First-principles data

NiPtZr2 in Amm2, no. 38; DFT (PBEsol); mean atomic volume: 17.6 A^3/atom